DFT results

We ran TASK on r2SCAN geometries on rutile GeO2 (P42/mnm) with Nb on 6.25% of the Ge sites (2.2×10²¹ cm⁻³) (periodic array of neutral dopants, at the undoped r2SCAN lattice, no spin-orbit coupling) (remark: not checked against measurements) and found that its mean energy of the minority-spin Nb d level in the conduction band above the valence band edge is 5.20 eV, its lower edge of the minority-spin Nb d resonance in the conduction band relative to the valence band maximum is 4.83 eV, its maximum energy of the minority-spin Nb d level within the conduction band above the VBM is 5.63 eV, its electron filling of the minority-spin niobium d level within the conduction band is 0.0 % and its Nb projection of the minority-spin Nb d-like band in the CB is 70 %.